DFT results

At the PET-MAD-S 1.6 (machine-learned potential) level, ZrNb5C6 in P4/mmm shows a ΔHf of -0.7 eV/atom.